Computed values

PBEsol on HSE06 geometries gives the model's 5 Al atoms bonded to six O in the amorphous Al2O3 in a stack of a-Al2O3 on a-In3GaZn2O8 (remark: atoms' shifts narrowly missed their lab check; one small model of the interface; the frozen core made Al's shifts 12% off in test molecules) a mean initial-state Al 2p BE shift vs. the mean line inside the a-Al2O3 of 0.10 eV, a minimum initial-state Al 2p core-level shift relative to the mean line inside the amorphous Al2O3 of -0.21 eV and a maximum initial-state Al 2p binding energy minus the corresponding average inside the amorphous Al2O3 of 0.58 eV. PBEsol on HSE06 geometries predicts that the model's 25 Al atoms bonded to five O in the amorphous Al2O3 in a stack of amorphous Al2O3 on amorphous InGa3Zn2O8 (remark: atoms' shifts narrowly missed their lab check; one small model of the interface; the frozen core made Al's shifts 12% off in test molecules) has a mean initial-state Al 2p BE shift vs. the mean line inside the a-Al2O3 of 0.19 eV, a minimum initial-state Al 2p core-level shift relative to the mean line inside the amorphous Al2O3 of -0.46 eV and a maximum initial-state Al 2p binding energy minus the corresponding average inside the amorphous Al2O3 of 1.05 eV. PBEsol on HSE06 geometries gives the model's 27 Al atoms bonded to four O in the amorphous Al2O3 in a stack of amorphous-Al2O3/β-Ga2O3(-201) stack (remark: atoms' shifts narrowly missed their lab check; one small model of the interface; the glass has partly ordered; the frozen core made Al's shifts 12% off in test molecules) a mean initial-state Al 2p BE shift vs. the mean line inside the a-Al2O3 of 0.10 eV, a minimum initial-state Al 2p core-level shift relative to the mean line inside the amorphous Al2O3 of -0.46 eV and a maximum initial-state Al 2p binding energy minus the corresponding average inside the amorphous Al2O3 of 0.58 eV. PBEsol on r2SCAN geometries gives the model's 7 Al atoms bonded to six O in the amorphous Al2O3 in a stack of a-Al2O3 between two TiN(001) contacts (5.2 extra O/nm²) (remark: atoms' shifts narrowly missed their lab check; one small model of the interface; the stack has a lower, rebuilt form; the shift's zero is unsure by a few tenths of an eV; the frozen core made Al's shifts 12% off in test molecules) a mean aluminum 2p core-level binding-energy shift (initial state) from the average over the amorphous Al2O3 region 3 to 5.5 Å from the metal of -0.13 eV, a minimum initial-state Al 2p core-level shift relative to the mean line in amorphous Al2O3 3 to 5.5 Å from the metal of -0.66 eV and a highest Al 2p binding energy shift in the initial-state approximation, relative to the average binding energy in amorphous Al2O3 at 3–5.5 Å from the metal of 0.44 eV. PBEsol on HSE06 geometries gives the model's 6 Al atoms bonded to four O and one N in the amorphous Al2O3 in a stack of Al2O3 on (0001)-oriented Al0.25Ga0.75N (remark: atoms' shifts narrowly missed their lab check; one small model of the interface; the glass has partly ordered; the frozen core made Al's shifts 12% off in test molecules; includes this model's interface dipole) an average Al 2p binding-energy shift in the initial-state approximation, referenced to the mean of the aluminum atoms inside the Al0.25Ga0.75N of 0.79 eV, a min ΔEB(Al 2p, initial state) relative to the Al0.25Ga0.75N interior mean of 0.56 eV and a top of the range of initial-state Al 2p core-level shifts referenced to the average line inside the Al0.25Ga0.75N of 1.18 eV.